Computed values

* (Zn, Hf)-codoped w-Al<sub>0.67</sub>Sc<sub>0.33</sub>N with Zn on 8.33% and Hf on 8.33% of cation sites, 0 GPa, Al<sub>24</sub>Sc<sub>16</sub>Hf<sub>4</sub>Zn<sub>4</sub>N<sub>48</sub> quasirandom supercell, single configuration: DFT-PBEsol (remark: the same calculation in r2SCAN+rVV10 missed its lab check) high-frequency dielectric constant perpendicular to the c axis 5.87, ε∞ (E ∥ c) 6.33
* (Mg, Si)-codoped w-Al<sub>0.67</sub>Sc<sub>0.33</sub>N with Mg on 4.17% and Si on 4.17% of cation sites, 0 GPa, Al<sub>28</sub>Sc<sub>16</sub>Si<sub>2</sub>Mg<sub>2</sub>N<sub>48</sub> quasirandom supercell, single configuration: DFT-HSE06 (remark: the same calculation in r2SCAN+rVV10 missed its lab check) high-frequency dielectric constant perpendicular to the c axis 4.73, ε∞ (E ∥ c) 4.96
* wurtzite AlN with Sc on 41.7% of the cation sites, (0001) film at 0% biaxial strain, one quasi-random Al28Sc20N48 cell: DFT-r2SCAN (remark: the same calculation in r2SCAN+rVV10 missed its lab check) high-frequency dielectric constant perpendicular to the c axis 5.12, ε∞ (E ∥ c) 5.38
* wurtzite Al<sub>0.67</sub>Sc<sub>0.33</sub>N with oxygen substituted on 6.25% of anion sites and a compensating cation-vacancy concentration of 2.08% of cation sites, 0 GPa, Al<sub>31</sub>Sc<sub>16</sub>N<sub>45</sub>O<sub>3</sub> quasirandom supercell, single configuration: DFT-PBEsol (remark: the same calculation in r2SCAN+rVV10 missed its lab check) high-frequency dielectric constant perpendicular to the c axis 5.26, ε∞ (E ∥ c) 5.50
* wurtzite AlN with 8.33% Lu on the cation sublattice, (0001) epitaxial film, 0% biaxial strain, alloy modeled by one Al<sub>44</sub>Lu<sub>4</sub>N<sub>48</sub> SQS: DFT (LDA) (remark: the same calculation in r2SCAN+rVV10 missed its lab check) high-frequency dielectric constant perpendicular to the c axis 4.71, ε∞ (E ∥ c) 4.93
* (Zn, Hf)-codoped w-GaN with Zn on 16.7% and Hf on 16.7% of cation sites, (0001) epitaxial film, 0% biaxial strain, alloy modeled by one Ga<sub>32</sub>Zn<sub>8</sub>Hf<sub>8</sub>N<sub>48</sub> SQS: DFT-r2SCAN (remark: the same calculation in r2SCAN+rVV10 missed its lab check) high-frequency dielectric constant perpendicular to the c axis 5.89, ε∞ (E ∥ c) 6.08
* wurtzite Al<sub>0.67</sub>Sc<sub>0.33</sub>N with 4.17% B on the cation sublattice, 0 GPa, Al<sub>30</sub>Sc<sub>16</sub>B<sub>2</sub>N<sub>48</sub> quasirandom supercell, single configuration: DFT-PBEsol (remark: the same calculation in r2SCAN+rVV10 missed its lab check) high-frequency dielectric constant perpendicular to the c axis 5.50, ε∞ (E ∥ c) 5.83
* wurtzite GaN with 33.3% Y on the cation sublattice, 0 GPa, Ga<sub>32</sub>Y<sub>16</sub>N<sub>48</sub> quasirandom supercell, single configuration: DFT-HSE06 (remark: the same calculation in r2SCAN+rVV10 missed its lab check) high-frequency dielectric constant perpendicular to the c axis 5.57, ε∞ (E ∥ c) 5.62